Calculated properties

formula & space group & case & functional & mean density of states in a window of roughly ±0.4 eV centred on E_F [states/eV per atom] \\
\hline
orthorhombic Pd6Au5In & No. 71 & In_Pd (q = 0) (next to 6 Au, 2 In and 4 Pd), cell size N_atoms = 36 & TASK & 0.283 \\
YAgAl & P3m1 & Mg substituting for Ag, 1 in 18 & AM05 & 0.630 \\
tetragonal Ti2Rh & No. 139 & - & r²SCAN & 0.559 \\
Ru3RhPt & P3m1 & Pd substituting for Rh (next to 6 Rh and 6 Ru), 25% Pd & r²SCAN & 1.049 \\